Simulation summary

At the PBEsol on HSE06 geometries level, La_Zr in monoclinic ZrO2 (charge +1, spin 1, about C1 symmetry, nucleus: Zr with 7 O at 2.03 to 2.33 Å, 3.96 Å from the atom with the most spin) (remark: a lower, rearranged state exists; the isotropic part lacks core polarization) shows an axial ⁹¹Zr hyperfine coupling b (A∥ = a + 2b) of -2.25 MHz.
At the HSE level, C_O in HfZrO4 (Pc, No. 7) (polar orthorhombic phase, Hf and Zr in alternate (001) planes, charge +3, spin 1/2, on the O site with 2 Hf and 2 Zr at a mean 2.19 Å, about C1 symmetry, nucleus: Zr with 6 O at 2.06 to 2.19 Å and 1 C at 2.32 Å, 2.32 Å from the atom with the most spin) (remark: the isotropic part lacks core polarization) shows an axial ⁹¹Zr hyperfine coupling b (A∥ = a + 2b) of -5.83 MHz.